Task: estimate the transition-state theory on HSE06-D3(BJ)//r2SCAN+rVV10 result for the reaction Cl* + Si3H8 → H* + SiH(SiH3)2Cl on Cl-covered Si$_{0.5}$Ge$_{0.5}$(100)-(2×1) in which both atoms of every dimer carry one Cl each (1.22 nm² cell, gas at 10 Pa) (remark: r2SCAN+rVV10 missed its lab check on sticking probabilities; one random arrangement of the alloy).
Answer: log10 of the net rate per site in s⁻¹, ignoring competing reactions (150 °C) -13.5, log10 of the net rate per site in s⁻¹, ignoring competing reactions (250 °C) -11.1, log10 of the net rate per site in s⁻¹, ignoring competing reactions (350 °C) -9.5 and log10 of the net rate per site in s⁻¹, ignoring competing reactions (450 °C) -8.3

Q: What does transition-state theory on HSE06-D3(BJ)//r2SCAN+rVV10 give for the reaction Ru(tmm)(CO)3 → Ru(tmm)(CO)2* + CO (Ru(tmm)(CO)3 = tricarbonyl(trimethylenemethane)ruthenium) on Si(100)-(2×1):Cl with one Cl per dimer atom (1.18 nm² cell, gas at 10 Pa) (remark: r2SCAN+rVV10 missed its lab check on sticking probabilities)?
A: The log10 of the net rate per site in s⁻¹, ignoring competing reactions (150 °C) is -18.3, the log10 of the net rate per site in s⁻¹, ignoring competing reactions (250 °C) is -14.6, the log10 of the net rate per site in s⁻¹, ignoring competing reactions (350 °C) is -12.1 and the log10 of the net rate per site in s⁻¹, ignoring competing reactions (450 °C) is -10.2.

Task: estimate the transition-state theory on r2SCAN+rVV10 result for the reaction MoCl5 → MoCl5* (between the inhibitors) at a full inhibitor layer of 1-octanethiol (bound by OctSH → C8H17S* + ½ H2; 6.1 per nm²), less one molecule per cell, on clean W(110) (1.48 nm² cell, gas at 10 Pa) (remark: not checked against measurements; from a constrained structure, not a true saddle; the adsorbed precursor is ionized, so this holds only at about one per cell; the inhibitors move aside, over an unknown barrier; the top may be a constrained point on the way into the layer; with estimated vibrations).
Answer: log10 of the net rate per site in s⁻¹, ignoring competing reactions (250 °C) 4.1, log10 of the net rate per site in s⁻¹, ignoring competing reactions (400 °C) 3.9 and log10 of the net rate per site in s⁻¹, ignoring competing reactions (550 °C) 3.3

Task: estimate the transition-state theory on optB88-vdW//r2SCAN+rVV10 result for the reaction F* + Hf(MeCp)2Me(OMe) → OMe* + Hf(MeCp)2MeF (Hf(MeCp)2Me(OMe) = methoxo(methyl)bis(methylcyclopentadienyl)hafnium) on F-terminated amorphous HfO$_2$ (6.7 F nm⁻²) (1.19 nm² cell, gas at 10 Pa) (remark: r2SCAN+rVV10 missed its lab check on sticking probabilities; one patch of a glass that a learned potential made; the saddle may be that of another motion; the slab has a lower form).
Answer: log10 of the net rate per site in s⁻¹, ignoring competing reactions (150 °C) 0.3, log10 of the net rate per site in s⁻¹, ignoring competing reactions (250 °C) 3.6, log10 of the net rate per site in s⁻¹, ignoring competing reactions (350 °C) 3.8 and log10 of the net rate per site in s⁻¹, ignoring competing reactions (450 °C) 3.0

Q: What does transition-state theory on r2SCAN+rVV10 give for the reaction [C7H8N]* + Ru(EtCp)2 → EtCp* + [C7H8N]Ru(EtCp) (Ru(EtCp)2 = bis(ethylcyclopentadienyl)ruthenium) at a full inhibitor layer of p-toluidine (bound by toluidine → C7H8N* + ½ H2; 5.6 per nm²) on pristine TiN(100) (1.78 nm² cell, gas at 10 Pa) (remark: not checked against measurements; a surface atom is drawn up, over an unknown barrier; an inhibitor lifts off the surface, over an unknown barrier; from a constrained structure, not a true saddle; its electronic state is in doubt; the final products' energy is unknown; with estimated vibrations)?
A: The log10 of the net rate per site in s⁻¹, ignoring competing reactions (150 °C) is -97.0, the log10 of the net rate per site in s⁻¹, ignoring competing reactions (250 °C) is -78.7 and the log10 of the net rate per site in s⁻¹, ignoring competing reactions (350 °C) is -66.2.

Task: estimate the transition-state theory on rev-vdW-DF2//r2SCAN+rVV10 result for the reaction Ru(EtCp)2 → C14H17Ru* + H* (by C-H scission; Ru(EtCp)2 = bis(ethylcyclopentadienyl)ruthenium) at a full inhibitor layer of aniline (bound by aniline → C6H6N* + ½ H2; 3.9 per nm²) on bare Cu(100) (1.01 nm² cell, gas at 10 Pa) (remark: not checked against measurements; assumes that the H is carried off; crowded by its periodic images; with estimated vibrations).
Answer: log10 of the net rate per site in s⁻¹, ignoring competing reactions (150 °C) -25.2, log10 of the net rate per site in s⁻¹, ignoring competing reactions (250 °C) -20.6 and log10 of the net rate per site in s⁻¹, ignoring competing reactions (350 °C) -17.4

Q: What does transition-state theory on HSE06-D3(BJ)//r2SCAN+rVV10 give for the reaction N-H* + Ru(dmbd)(CO)3 → N-Ru(CO)3(dmbd·H)* (Ru(dmbd)(CO)3 = tricarbonyl(2,3-dimethylbutadiene)ruthenium) on a-Si$_2$N$_2$O with NH$_2$, OH and NH surface densities of 1.7, 3.4 and 3.4 nm⁻² (1.18 nm² cell, gas at 10 Pa) (remark: r2SCAN+rVV10 missed its lab check on sticking probabilities; a lower path may exist; its edge-sharing tetrahedra may be unusually reactive; one patch of a glass that a learned potential made; the product can fall back, so it assumes a further step that takes 1 s; the slab has a lower form; with estimated vibrations)?
A: The log10 of the net rate per site in s⁻¹, ignoring competing reactions (150 °C) is -23.0, the log10 of the net rate per site in s⁻¹, ignoring competing reactions (250 °C) is -21.4, the log10 of the net rate per site in s⁻¹, ignoring competing reactions (350 °C) is -20.3 and the log10 of the net rate per site in s⁻¹, ignoring competing reactions (450 °C) is -19.5.

Task: estimate the transition-state theory on optB88-vdW//r2SCAN+rVV10 result for the reaction Ru(EtCp)2 → C14H17Ru* + H* (by C-H scission; Ru(EtCp)2 = bis(ethylcyclopentadienyl)ruthenium) at a full inhibitor layer of phenol (bound by phenol → C6H5O* + ½ H2; 2.5 per nm²), less one molecule per cell, on clean Ru(0001) (1.57 nm² cell, gas at 10 Pa) (remark: not checked against measurements; an unconfirmed saddle; assumes that the H is carried off; with estimated vibrations).
Answer: log10 of the net rate per site in s⁻¹, ignoring competing reactions (150 °C) 3.8, log10 of the net rate per site in s⁻¹, ignoring competing reactions (250 °C) 2.9 and log10 of the net rate per site in s⁻¹, ignoring competing reactions (350 °C) 2.2

Task: estimate the transition-state theory on rev-vdW-DF2//r2SCAN+rVV10 result for the reaction O-H* + CoCp(CO)2 → O-Co(CO)2* + CpH (CoCp(CO)2 = dicarbonyl(cyclopentadienyl)cobalt) at a full inhibitor layer of (dimethylamino)trimethylsilane (bound by SiMe3(NMe2) + H* → SiC3H9* + C2H7N; 2.8 per nm²), less one molecule per cell, on OH-terminated amorphous SiO$_2$ (4.1 OH nm⁻²) (1.45 nm² cell, gas at 10 Pa) (remark: not checked against measurements; one patch of a glass that a learned potential made; the slab has a lower form; with estimated vibrations).
Answer: log10 of the net rate per site in s⁻¹, ignoring competing reactions (150 °C) -19.7, log10 of the net rate per site in s⁻¹, ignoring competing reactions (250 °C) -16.0 and log10 of the net rate per site in s⁻¹, ignoring competing reactions (350 °C) -13.5

Task: estimate the transition-state theory on r2SCAN+rVV10 result for the reaction [C6H5N]H* + Ta(NtBu)(NMe2)3 → [C6H5N]Ta(NtBu)(NMe2)2* + HNMe2 (Ta(NtBu)(NMe2)3 = (tert-butylimido)tris(dimethylamido)tantalum) at a full inhibitor layer of aniline (bound by aniline → C6H6N* + ½ H2; 2.6 per nm²) on clean Mo(110) (1.54 nm² cell, gas at 10 Pa) (remark: not checked against measurements; with estimated vibrations).
Answer: log10 of the net rate per site in s⁻¹, ignoring competing reactions (150 °C) -11.3, log10 of the net rate per site in s⁻¹, ignoring competing reactions (250 °C) -10.4 and log10 of the net rate per site in s⁻¹, ignoring competing reactions (350 °C) -9.7

Q: What does transition-state theory on ωB97M-V//r2SCAN+rVV10 give for the reaction Ru(cymene)(chd·H)* + H2 → RuH(cymene)* + chd·H2 on β-Si3N4(0001) with 6.0 OH and 6.0 NH per nm², carrying the product of O-H* + Ru(cymene)(chd) → O-Ru(cymene)(chd·H)* (1.50 nm² cell, gas at 10 Pa) (remark: not checked against measurements; a lower path may exist; the saddle may be that of another motion; the slab has a lower form)?
A: The log10 of the net rate per site in s⁻¹, ignoring competing reactions (150 °C) is -2.2, the log10 of the net rate per site in s⁻¹, ignoring competing reactions (250 °C) is -0.8, the log10 of the net rate per site in s⁻¹, ignoring competing reactions (350 °C) is 0.1 and the log10 of the net rate per site in s⁻¹, ignoring competing reactions (450 °C) is 0.8.

Task: estimate the transition-state theory on HSE06-D3(BJ)//r2SCAN+rVV10 result for the reaction [C4H8O]H* + MoCl5 → [C4H8O]MoCl4* + HCl at a full inhibitor layer of butanal (bound by butanal + H* → C4H9O*; 3.0 per nm²), less one molecule per cell, on hydroxylated monoclinic ZrO$_2$(-111) with 4.5 bridging OH nm⁻² (1.33 nm² cell, gas at 10 Pa) (remark: not checked against measurements; other bonds change too; with estimated vibrations).
Answer: log10 of the net rate per site in s⁻¹, ignoring competing reactions (250 °C) 4.1, log10 of the net rate per site in s⁻¹, ignoring competing reactions (400 °C) 4.1 and log10 of the net rate per site in s⁻¹, ignoring competing reactions (550 °C) 4.0

Q: What does transition-state theory on r2SCAN+rVV10 give for the reaction O-H* + Mo(MeCp)(CO)2(NO) → O-Mo(CO)2(NO)* + MeCpH (Mo(MeCp)(CO)2(NO) = dicarbonyl(methylcyclopentadienyl)(nitrosyl)molybdenum) on amorphous WO$_3$ slab with a surface OH density of 4.1 per nm², modeling the native oxide on tungsten (1.46 nm² cell, gas at 10 Pa) (remark: this method missed its lab check on sticking probabilities; a lower path may exist; one patch of a glass that a learned potential made)?
A: The log10 of the net rate per site in s⁻¹, ignoring competing reactions (150 °C) is -1.5, the log10 of the net rate per site in s⁻¹, ignoring competing reactions (250 °C) is -1.5, the log10 of the net rate per site in s⁻¹, ignoring competing reactions (350 °C) is -1.5 and the log10 of the net rate per site in s⁻¹, ignoring competing reactions (450 °C) is -1.4.

Q: What does transition-state theory on optB88-vdW//r2SCAN+rVV10 give for the reaction O-H* + MoO2Cl2 → O-MoO2Cl* + HCl at a full inhibitor layer of butylsilane (bound by SiH3(nBu) + H* → SiC4H11* + H2; 2.7 per nm²) on OH-terminated amorphous Al$_2$O$_3$ (7.2 OH nm⁻²) (1.11 nm² cell, gas at 10 Pa) (remark: not checked against measurements; one patch of a glass that a learned potential made; the slab has a lower form; with estimated vibrations)?
A: The log10 of the net rate per site in s⁻¹, ignoring competing reactions (250 °C) is 3.4, the log10 of the net rate per site in s⁻¹, ignoring competing reactions (400 °C) is 2.5 and the log10 of the net rate per site in s⁻¹, ignoring competing reactions (550 °C) is 1.9.